Calculations on Fe$_{2}$AlGe [#225] with GGA-PBEsol yield a cell volume per atom of 11 A^3/atom.